Simulation summary

the aqueous cleavage of the Ti-O bond of TiF3-OTi(OH)3 (a cluster model of TiO2) by F⁻ (3 further explicit waters, etchant at 1 mol/L, a path on which the metal first binds the new group) was studied in B3LYP-D4/C-PCM (remark: this method missed its lab check; the metal has fewer neighbors than in many solids, so may react far more easily than its film; the metal may hold too few waters; ωB97M-V's barriers on metals are below measured ones; forms with a further bridge, which can be much lower, were left out), where its free-energy increase ΔG at 25 °C between the two states identified by ωB97M-V as setting the barrier equals 45.7 kJ/mol.

Within B3LYP-D4/C-PCM, the aqueous cleavage of the Si-Si bond of SiH2(OH)-Si(SiH3)3 (a cluster model of silicon) by OH⁻ (3 further explicit waters, etchant at 1 mol/L, associative path) (remark: this method missed its lab check) is found to have a free-energy increase ΔG at 25 °C between the two states identified by ωB97M-V as setting the barrier of 66.7 kJ/mol.

the aqueous cleavage of the B-O bond of [B(OH)3-OSiH3]⁻ (a cluster model of borosilicate glass) by H3PO4 (dissociative route in 1 M etchant with 3 extra explicit solvent waters) was studied in B3LYP-D4/C-PCM (remark: this method missed its lab check), where its free-energy increase ΔG at 25 °C between the two states identified by ωB97M-V as setting the barrier equals 43.8 kJ/mol.

the aqueous Si–Ge oxidation reaction between Cl2 and the Si(GeH3)(OH)2–GeH3 molecular cluster model of SiGe (+3 explicit H2O, 1 M etchant, 1-step oxidation) was studied in B3LYP-D4/C-PCM (remark: this method missed its lab check; ωB97M-V's barriers for Ge and SiGe are far above those from measured etch rates), where its free-energy increase ΔG at 25 °C between the two states identified by ωB97M-V as setting the barrier equals 55.9 kJ/mol.

Within B3LYP-D4/C-PCM, the aqueous cleavage of the Si-O bond of Si(CH3)-O at a corner of the cage Si4O6, whose other corners bear H (a cluster model of a low-k organosilicate) by water (+3 explicit H2O, pure H2O, direct, no adduct) (remark: this method missed its lab check) is found to have a free-energy increase ΔG at 25 °C between the two states identified by ωB97M-V as setting the barrier of 80.3 kJ/mol.

the aqueous cleavage of the Si-C bond of Si(OH)3-CH2Cl (a cluster model of a low-k film, as made or after a plasma) by OH⁻ (3 added explicit waters, c(etchant) = 1 mol/L, along the associative path) was studied in B3LYP-D4/C-PCM (remark: this method missed its lab check), where its free-energy increase ΔG at 25 °C between the two states identified by ωB97M-V as setting the barrier equals 118.4 kJ/mol.

the aqueous oxidation of the Si-Si bond of SiF-Si at a corner of a ten-atom cage cut from silicon and capped with H, as on a (111) face (a cluster model of silicon) by H2O2 (1 M etchant, +3 explicit H2O, multi-step oxidation) was studied in B3LYP-D4/C-PCM (remark: this method missed its lab check), where its free-energy increase ΔG at 25 °C between the two states identified by ωB97M-V as setting the barrier equals 84.7 kJ/mol.

the aqueous InCl2(H2O)-NH2 + OH⁻ reaction (In–N cleavage, InN cluster model) (hydrolysis in 1 M etchant with 3 extra explicit solvent waters) was studied in B3LYP-D4/C-PCM (remark: this method missed its lab check; the metal has fewer neighbors than in many solids, so may react far more easily than its film; the metal may hold too few waters; ωB97M-V's barriers on metals are below measured ones), where its free-energy increase ΔG at 25 °C between the two states identified by ωB97M-V as setting the barrier equals 41.7 kJ/mol.

the aqueous cleavage of the Zn-O bond of Zn(OH)(H2O)2-OSn(OH)3 (a cluster model of an oxide of In, Ga, Zn or Sn, such as IGZO or ITO) by acid hydrolysis with H3O⁺ (3 further explicit waters, etchant at 1 mol/L, hydrolysis) was studied in B3LYP-D4/C-PCM (remark: this method missed its lab check; a structure keeps a stray imaginary mode; the metal has fewer neighbors than in many solids, so may react far more easily than its film; the metal may hold too few waters; ωB97M-V's barriers on metals are below measured ones; forms with a further bridge, which can be much lower, were left out), where its free-energy increase ΔG at 25 °C between the two states identified by ωB97M-V as setting the barrier equals 32.8 kJ/mol.

the SiF3-Si(SiH3)3 + HO2⁻ reaction in water (Si–Si bond oxidation, silicon cluster model) (1 M etchant, +3 explicit H2O, multi-step oxidation) was studied in B3LYP-D4/C-PCM (remark: this method missed its lab check), where its free-energy increase ΔG at 25 °C between the two states identified by ωB97M-V as setting the barrier equals 20.5 kJ/mol.

the scission of the Si-N bond of Si(OH)3-NHSiF3 (a Si3N4 model cluster) by OH⁻ in aqueous solution (3 added explicit waters, c(etchant) = 1 mol/L, along the associative path) was studied in B3LYP-D4/C-PCM (remark: this method missed its lab check; a lower path may exist; ωB97M-V's Si-N barriers are far below those from measured etch rates), where its free-energy increase ΔG at 25 °C between the two states identified by ωB97M-V as setting the barrier equals 99.5 kJ/mol.

Within B3LYP-D4/C-PCM, the aqueous Al(OH)2(H2O)-OAl(OH)2(H2O) + OH⁻ reaction (Al–O cleavage, Al2O3 cluster model) (hydrolysis in 1 M etchant with 3 extra explicit solvent waters) (remark: this method missed its lab check; the metal has fewer neighbors than in many solids, so may react far more easily than its film; the metal may hold too few waters; ωB97M-V's barriers on metals are below measured ones; forms with a further bridge, which can be much lower, were left out) is found to have a free-energy increase ΔG at 25 °C between the two states identified by ωB97M-V as setting the barrier of 34.3 kJ/mol.

Within B3LYP-D4/C-PCM, the aqueous oxidation of the Si-Si bond of SiH2-SiH2 in the ring SiH2(SiH2)3 (a cluster model of amorphous silicon) by HO2⁻ (1 M etchant, +3 explicit H2O, multi-step oxidation) (remark: this method missed its lab check) is found to have a free-energy increase ΔG at 25 °C between the two states identified by ωB97M-V as setting the barrier of 25.4 kJ/mol.

Ge-Te bond breaking by HCl(aq) in GeTe modeled as a GeH2(OH)-TeGeH3 cluster (reactants plus 3 explicit H2O, preformed etchant complex conc. 1 M, direct non-adduct route) was studied in B3LYP-D4/C-PCM (remark: this method missed its lab check), where its free-energy increase ΔG at 25 °C between the two states identified by ωB97M-V as setting the barrier equals 65.1 kJ/mol.

aqueous-phase oxidative attack of H2O2 on the Ge–Ge bond of a GeHF2-GeH3 cluster representing germanium (1 M etchant, +3 explicit H2O, multi-step oxidation) was studied in B3LYP-D4/C-PCM (remark: this method missed its lab check; ωB97M-V's barriers for Ge and SiGe are far above those from measured etch rates), where its free-energy increase ΔG at 25 °C between the two states identified by ωB97M-V as setting the barrier equals 104.1 kJ/mol.

Within B3LYP-D4/C-PCM, the aqueous cleavage of the Si-O bond of Si(OH)3-OAl(OH)3⁻ (a cluster model of a silicate of Al) by HF with H3O⁺ (3 further explicit waters, etchant at 1 mol/L, its parts already together, associative path) (remark: this method missed its lab check; the metal has fewer neighbors than in many solids, so may react far more easily than its film; the metal may hold too few waters; forms with a further bridge, which can be much lower, were left out) is found to have a free-energy increase ΔG at 25 °C between the two states identified by ωB97M-V as setting the barrier of 66.2 kJ/mol.

Within B3LYP-D4/C-PCM, H2SO4-assisted hydrolysis of the Si–O bond in the SiO2 cluster model SiF3-OSiH3 in aqueous solution (microsolvated by 3 additional H2O, c(preassociated etchant) = 1 mol/L, associative path) (remark: this method missed its lab check) is found to have a free-energy increase ΔG at 25 °C between the two states identified by ωB97M-V as setting the barrier of 42.7 kJ/mol.

the aqueous cleavage of the Si-N bond of Si(OPO(OH)2)(OH)2-NHSiH3 (a cluster model of nitride in phosphoric acid) by HF with H3O⁺ (microsolvated by 3 additional H2O, c(preassociated etchant) = 1 mol/L, associative path) was studied in B3LYP-D4/C-PCM (remark: this method missed its lab check; ωB97M-V's Si-N barriers are far below those from measured etch rates), where its free-energy increase ΔG at 25 °C between the two states identified by ωB97M-V as setting the barrier equals 15.8 kJ/mol.

Within B3LYP-D4/C-PCM, Sn–N bond cleavage in Sn(OH)3-NHSn(OH)3 (a cluster model of an oxidized tin nitride surface) by HCl in aqueous solution (with 3 extra waters treated explicitly, 1 mol L⁻¹ preassembled etchant, metal first coordinates the incoming group) (remark: this method missed its lab check; the metal has fewer neighbors than in many solids, so may react far more easily than its film; the metal may hold too few waters; ωB97M-V's barriers on metals are below measured ones; forms with a further bridge, which can be much lower, were left out) is found to have a free-energy increase ΔG at 25 °C between the two states identified by ωB97M-V as setting the barrier of 54.6 kJ/mol.

Si cluster model SiH2(OH)-SiH2SiH3 undergoing Si-Si oxidation by aqueous peroxyacetic acid (1 M etchant, +3 explicit H2O, multi-step oxidation) was studied in B3LYP-D4/C-PCM (remark: this method missed its lab check), where its free-energy increase ΔG at 25 °C between the two states identified by ωB97M-V as setting the barrier equals 75.8 kJ/mol.

the aqueous cleavage of the In-N bond of In(OH)2(H2O)-NHIn(OH)2(H2O) (a cluster model of InN) by H2O2 (keeping its O-O bond) (plus 3 explicit H2O, etchant conc. 1 M, route beginning with attachment of the incoming group to the metal) was studied in B3LYP-D4/C-PCM (remark: this method missed its lab check; the metal has fewer neighbors than in many solids, so may react far more easily than its film; the metal may hold too few waters; ωB97M-V's barriers on metals are below measured ones; forms with a further bridge, which can be much lower, were left out), where its free-energy increase ΔG at 25 °C between the two states identified by ωB97M-V as setting the barrier equals 63.8 kJ/mol.

Within B3LYP-D4/C-PCM, the aqueous cleavage of the As-O bond of As(OH)2-OAs(OH)2 (a cluster model of the native oxide of a III-V compound of As) by F⁻ (3 added explicit waters, c(etchant) = 1 mol/L, along the associative path) (remark: this method missed its lab check) is found to have a free-energy increase ΔG at 25 °C between the two states identified by ωB97M-V as setting the barrier of 62.8 kJ/mol.

the oxidation of the Ge–H bond in Ge(OH)3-H by peracetic acid in aqueous solution (1 M etchant, +3 explicit H2O, multi-step oxidation) was studied in B3LYP-D4/C-PCM (remark: this method missed its lab check; B3LYP-D4 and ωB97M-V disagree, so the saddle may be misplaced; ωB97M-V's barriers for Ge and SiGe are far above those from measured etch rates), where its free-energy increase ΔG at 25 °C between the two states identified by ωB97M-V as setting the barrier equals 99.8 kJ/mol.

B–O bond cleavage in BF2-OSi(OH)3 (a borosilicate glass cluster model) by HF2⁻ in aqueous solution (3 added explicit waters, c(etchant) = 1 mol/L, along the associative path) was studied in B3LYP-D4/C-PCM (remark: this method missed its lab check; rough, as its top isn't a saddle; a lower path may exist), where its free-energy increase ΔG at 25 °C between the two states identified by ωB97M-V as setting the barrier equals 113.0 kJ/mol.

the aqueous cleavage of the Si-F bond of Si(OSiH3)3-F (a cluster model of fluorinated SiO2) by water (helped by NH4⁺) (3 added explicit waters, c(etchant) = 1 mol/L, along the associative path) was studied in B3LYP-D4/C-PCM (remark: this method missed its lab check), where its free-energy increase ΔG at 25 °C between the two states identified by ωB97M-V as setting the barrier equals 88.6 kJ/mol.

Within B3LYP-D4/C-PCM, the scission of the Si-N bond of Si(NHSiH3)(NH2)2-NHSiH3 (a Si3N4 model cluster) by HF2⁻ in aqueous solution (3 added explicit waters, c(etchant) = 1 mol/L, along the associative path) (remark: this method missed its lab check; probably overstates the barrier, as another protonated group would leave first; ωB97M-V's Si-N barriers are far below those from measured etch rates) is found to have a free-energy increase ΔG at 25 °C between the two states identified by ωB97M-V as setting the barrier of 56.4 kJ/mol.

aqueous Si–N cleavage of the SiF3-NHSiH3 cluster model of SiN_x with water as the reactant and HF as the promoter (3 added explicit waters, c(etchant) = 1 mol/L, along the associative path) was studied in B3LYP-D4/C-PCM (remark: this method missed its lab check; another path, with a much lower barrier, may be taken instead; rough, as its top isn't a saddle; ωB97M-V's Si-N barriers are far below those from measured etch rates), where its free-energy increase ΔG at 25 °C between the two states identified by ωB97M-V as setting the barrier equals 27.9 kJ/mol.

Within B3LYP-D4/C-PCM, the wet-etch step in which aqueous F⁻ breaks the Ge-O bond of the GeO2 cluster model Ge(OGeH3)(OH)2-OGeH3 (3 added explicit waters, c(etchant) = 1 mol/L, along the associative path) (remark: this method missed its lab check) is found to have a free-energy increase ΔG at 25 °C between the two states identified by ωB97M-V as setting the barrier of 71.1 kJ/mol.

Within B3LYP-D4/C-PCM, the Si-N hydrolysis step in acidic wet etching of SiCN (modeled by the Si(CH3)2(NH2)-NHSiH3 cluster) with aqueous H3O⁺ (3 added explicit waters, c(etchant) = 1 mol/L, along the associative path) (remark: this method missed its lab check; ωB97M-V's Si-N barriers are far below those from measured etch rates) is found to have a free-energy increase ΔG at 25 °C between the two states identified by ωB97M-V as setting the barrier of 64.1 kJ/mol.

the splitting of the silicon–hydrogen bond of SiH2(SiH3)–H (a cluster mimicking silicon) by the F⁻ anion in water (3 added explicit waters, c(etchant) = 1 mol/L, along the associative path) was studied in B3LYP-D4/C-PCM (remark: this method missed its lab check), where its free-energy increase ΔG at 25 °C between the two states identified by ωB97M-V as setting the barrier equals 122.4 kJ/mol.

Within B3LYP-D4/C-PCM, the NbO(OH)2-NHNbO(OH)2 + H2O reaction (aq, Nb–N cleavage, cluster model of oxidized Nb nitride surface) (hydrolytic cleavage in neat water with 3 additional explicit waters) (remark: this method missed its lab check; the metal has fewer neighbors than in many solids, so may react far more easily than its film; the metal may hold too few waters; ωB97M-V's barriers on metals are below measured ones; forms with a further bridge, which can be much lower, were left out) is found to have a free-energy increase ΔG at 25 °C between the two states identified by ωB97M-V as setting the barrier of 25.4 kJ/mol.

the aqueous cleavage of the Si-N bond of Si(NHSiH3)2F-NHSiH3 (a cluster model of silicon nitride) by HO2⁻ (keeping its O-O bond) (3 further explicit waters, etchant at 1 mol/L, associative path) was studied in B3LYP-D4/C-PCM (remark: this method missed its lab check; ωB97M-V's Si-N barriers are far below those from measured etch rates), where its free-energy increase ΔG at 25 °C between the two states identified by ωB97M-V as setting the barrier equals 29.1 kJ/mol.